First-principles data

| crystal | space group | method | result | measured |
|---|---|---|---|---|
| rhombohedral Pb2PoSe | R-3m, no. 166 | r2SCAN+rVV10 | crystal density 8.99 g/cm3; decomposition energy (negative if stable) 18 meV/atom; cohesive energy (E_coh) 3.32 eV/atom | - |
| triclinic MgCl2O4 | P-1, no. 2 | r2SCAN meta-GGA | formation energy from the elements -0.69 eV/atom | - |
| tetragonal PH4Br | P4/nmm, no. 129 | r2SCAN+rVV10 | crystal density 2.50 g/cm3; decomposition energy (negative if stable) -129 meV/atom; cohesive energy (E_coh) 2.62 eV/atom | density = 2.37 g/cm³ (tetragonal, powder, X-ray density) |
| CaGe2F6 | P21/c | r2SCAN+rVV10 | average volume per atom 19.6 A^3/atom | - |